Simulation summary

With PBEsol on HSE06 geometries, we obtain for interstitial Si in zinc-blende SiGe (F-43m) (an ordered alloy, charge -1, spin 1/2, about C1 symmetry, nucleus: Si with 4 Ge at 2.38 to 2.40 Å, 5.17 Å from the atom with the most spin, the higher in isotropic coupling's size of 2 such) (remark: the state is in doubt; probably depends on the cell's size) a net spin on the atom (in its Voronoi cell) of 0.011 electrons.

Calculations on the reaction Al(CH3)Cl2* → AlCl2* + CH3* on Al/Co-terminated CoAl(110) with RPBE//rev-vdW-DF2 (remark: this method puts whole depositions too far uphill) yield a reaction energy (each species adsorbed separately) of -0.24 eV.

With ωB97M-V//PBE0-D3(BJ), we obtain for the gas-phase reaction [InH2(NEtMe)]2 → 2 InH2(NEtMe) (remark: not checked against measurements) a dissociation enthalpy at 298 K of 202.8 kJ/mol, a Gibbs energy of reaction at 298 K and 1 bar of 143 kJ/mol, a Gibbs energy of reaction at 500 K and 1 bar of 101 kJ/mol and a Gibbs energy of reaction at 700 K and 1 bar of 59 kJ/mol.

Calculations on the (20-21) twin GB in MoP (WC prototype) with r2SCAN (remark: not checked against measurements) yield a grain boundary energy of 1.602 J/m² and an excess volume per area of 0.04 Å.

With HSE06 on r2SCAN geometries, we obtain for an O atom (bonded to 2 Ga and 1 Zn at 1.81 to 2.02 Å) in amorphous In-Ga-Zn oxide (In:Ga:Zn = 1:1:2) (defect-free, quenched sample 2) (remark: such values missed their lab check; a learned potential made the glass) a quadrupole coupling C_Q of ¹⁷O of 5.36 MHz.

With HSE06 ΔSCF on r2SCAN geometries, we obtain for Si_Zn-Sn_Zn in wurtzite zinc oxide (P63mc) (charge +2, atom: O with 1 Si at 1.62 Å and 2 Zn at 2.05 Å, 1.6 Å from the defect) (remark: such values missed their lab check) a core-level O 1s binding-energy shift (relative to the perfect crystal) of 1.24 eV.

With r2SCAN+rVV10, we obtain for a Si atom (bonded to H and 3 N) of intact adsorbed SiH(NMe2)3 on Ru(0001)-p(2×2)-O (θ = 1/4, hcp sites) (at a coverage of 0.99/nm²) (remark: at best metastable, as a reacted form is lower) a bond length Si-H of 1.68 Å, a bond length Si-N of 1.70 Å and a height above the adsorbate-free surface's top heavy atom of 1.9 Å.

Calculations on the etch step (*O)SiF3 + NH3(g) → *OH + SiF3(NH2)(g) (NH3 breaking the last Si-O back bond; once the site has reacted with 2 HF) on α-cristobalite SiO2 cut along the (101) plane and hydroxylated to 4.9 Q³ Si–OH groups per nm² (1.63 nm² surface cell) with HSE06-D3(BJ)//r2SCAN+rVV10 yield a computed gap of the thin slab with its surface states (before the step) of 7.73 eV, a highest occupied level of the slab (before the step, relative to vacuum) of -9.20 eV, a lowest unoccupied level of the slab (before the step, relative to vacuum) of -1.47 eV, a computed gap of the thin slab with its surface states (at the transition state) of 6.70 eV, a computed gap of the thin slab with its surface states (after the step, with any gaseous product gone) of 7.45 eV and a highest occupied level of the slab (after the step, with any gaseous product gone, relative to vacuum) of -8.72 eV.